r2SCAN with HSE06 band edges predicts that Na on Ba's site in rhombohedral BaTiO3 (R3m) (remark: the host's gap is unsure; the carriers probably lie mostly on the host's atoms; this method missed its lab check) has a transition level above valence band (+1/-1) of 0.65 eV and a transition level below conduction band (+1/-1) of 3.31 eV.
rev-vdW-DF2 predicts that the band of the antisymmetric C-H stretch of CH2 bonded to C and Mo (one mode per cell) at the reacting site after the step O-MoCl4* + BEt3 → O-MoEtCl3* + BEt2Cl (earlier: MoCl5 binds at O-H and loses Cl as HCl) on (101) surface of α-cristobalite SiO2 with 4.9 Q³ silanols/nm² (1.6 nm² per periodic cell) (remark: such values missed their lab check in r2SCAN+rVV10; the product may have lower forms) has a harmonic wavenumber of 3070 cm-1.
rev-vdW-DF2 predicts that Al(iPr-amd)(C2H5) adsorbed on Al/Cu-terminated η2-CuAl(001) (axes b < c < a) (iPr-amd: N,N'-diisopropylacetamidinate) has a shortest bond from adsorbate Al to surface Cu of 2.40 Å, a shortest bond from adsorbate Al to surface Al of 2.88 Å, a shortest bond from adsorbate C to surface Al of 2.10 Å, a shortest bond from adsorbate N to surface Al of 2.01 Å, a longest Al-C bond length within the adsorbate of 2.53 Å and a longest C-C bond length within the adsorbate of 1.54 Å.
HSE06 ΔSCF on r2SCAN geometries predicts that a Mg_{B}-Si_{B} pair in c-BN (charge 0, atom: Si with 4 N at 1.64 to 1.69 Å, part of the defect) (remark: such values missed their lab check; the frozen core may make Si's shifts 10 to 20% too large) has a core-level Si 2p binding-energy shift (relative to Si on B's site at charge +1) of -0.82 eV.
r²SCAN predicts that Pd_{Si} in NbSi2 (No. 180) (chemical potentials bounded by the elemental phases or spontaneous vacancy formation, competing compounds not considered) (remark: not checked against measurements) has a solution energy (Nb-rich, Pd from bulk Pd) of 0.33 eV and a solution energy (Si-rich, Pd from bulk Pd) of 1.13 eV.
ωB97X-D3(BJ) predicts that gaseous Ru(N(SiH3)2)Cp(CO)2 has a dipole moment of 5.28 D.
rev-vdW-DF2 gives the reaction Ni(tmeda)Cl2* → Ni(tmeda)Cl* + Cl* on Al/Ni-terminated NiAl(110) precovered with 21.9 Ni per nm² (1.64 nm² cell, tmeda: tetramethylethylenediamine) (remark: this method missed its lab check on clean surfaces' barriers; the program warned about an electronic state; an adsorbed state may be short-lived; further bonds break past the saddle) an activation barrier from the adsorbed reactant of 0.05 eV.
HSE06 gives the H interstitial at the SiO2/Si0.75Ge0.25(110) interface (Si0.75Ge0.25 strained to Si) (Si0.75Ge0.25 side of interface 2, 9.5 Å in, coordinated by 2 Si when charged +1 and by 1 Si when charged -1) (remark: one site in one model) a net spin moment (charge state 0) of 1 μB, a length of the H atom's shortest bond, to Si (charge state 0) of 1.615 Å, an intrinsic atomic orbital (IAO) charge of the H atom (charge state 0) of -0.11 e and a largest Hirshfeld spin of one atom, on Si (charge state 0) of 0.22 μB.
PBEsol ΔSCF on r2SCAN geometries gives a Ti_{Hf}-V_{O} pair in zircon-type HfSiO4 (charge +2, atom: Hf with 7 O at 2.06 to 2.35 Å, 2.4 Å from the defect) (remark: such values missed their lab check, which had only other elements; the frozen core may make Hf's shifts 10 to 20% too large) a core-level Hf 4f binding-energy shift (relative to the perfect crystal) of 0.74 eV.
r²SCAN predicts that Pt on Zn's site in zinc-blende ZnS (F-43m) (remark: the spin is unsure) has a unpaired electrons (charge 0) of 2, a unpaired electrons (charge -1) of 1, a unpaired electrons (charge -2) of 0.0, a local moment on the Pt atom (charge 0, in its PAW sphere) of 0.97 μB and a local moment on the Pt atom (charge -1, in its PAW sphere) of 0.53 μB.
r²SCAN predicts that the H-decorated V_N near the interface between SiO2 and the polar GaN surfaces (5.9 Å from the SiO2/N-face GaN(000-1) interface (interface 2), on the GaN side) (remark: one site in one model; shallow levels aren't counted; the passivant doesn't stay bonded at the defect) has a stable charge with the Fermi level at the VBM of GaN of 2 e and a stable charge with the Fermi level at the CBM of GaN of 0.00 e.
r2SCAN+rVV10 gives the etch step *InF4 + HCl(g) → *InF4-Cl + H (on 1 F) (HCl splitting its H-Cl bond) on fluorinated bixbyite In2O3(111), with 10.1 F per nm² (1.78 nm² cell) (remark: the surface has many forms, and lower ones may exist; charges from the smooth valence density) a Bader charge of the reacting O atom at the transition state of -1.25 e, a Bader charge of the reacting In atom at the transition state of 2.03 e, a Bader charge of the reacting Cl atom at the transition state of -0.38 e and a Bader charge of the reacting H atom at the transition state of 0.47 e.
DD-r2SCAN + one-dimensional multiphonon theory with HSE06 coupling gives Ru_{Ge} in rutile GeO2 (N↑ − N↓ equivalent to 3 μB at q = +1 and 2 μB at q = 0) (remark: other routes probably dominate; such values missed their lab check badly, and real capture can be far faster) a direct multiphonon capture cross-section at 300 K (hole capture at charge 0) of 9.9e-24 cm².
RPBE predicts that tantalum replacing iron at the pure edge (1/2)⟨111⟩ dislocation in Fe (No. 229) (dislocation with b = 1/2⟨111⟩ lying along ⟨112⟩ in the (110) slip plane, defect–image distance 7.0 Å along the line) has a distance from Ta to its nearest atom (at the core) of 2.54 Å, a Löwdin charge of Ta (at the core) of -0.14 e, a distance of its best site from the core's centre of 1.5 Å and an excess Voronoi volume of its best site in the clean core of 16.6 %.
DD-r2SCAN gives a S_{O}-Sn_{Hf} pair in monoclinic HfO2 (lowest-energy configuration for each charge state) (remark: not checked against measurements) a lowest principal value of the elastic dipole (positive if it expands the crystal) (charge +2, Fermi level at the valence band top) of 2.5 eV, a middle principal value of the elastic dipole (positive if it expands the crystal) (charge +2, Fermi level at the valence band top) of 10.6 eV and a highest principal value of the elastic dipole (positive if it expands the crystal) (charge +2, Fermi level at the valence band top) of 17.8 eV.
ωB97M-V//ωB97X-D3(BJ) predicts that the gas-phase dissociative ionization e⁻ + Ti(NMe2)3(OSiH3) → Ti(NMe2)3⁺ + SiH3O + 2 e⁻ (remark: not checked against measurements) has a thermochemical threshold energy at 0 K of 10.99 eV.